DFT results

* intermetallic La$_{2}$CuGa$_{3}$ in Pmm2: DFT (r2SCAN) La 5d orbital occupancy per atom 2.0, centroid of the occupied La 5d PDOS (E$_{F}$ = 0) -1.79 eV, La 4f orbital occupancy per atom 0.1, centroid of the occupied La 4f PDOS (E$_{F}$ = 0) -1.31 eV, Cu 3d orbital occupancy per atom 9.7, centroid of the occupied Cu 3d PDOS (E$_{F}$ = 0) -3.05 eV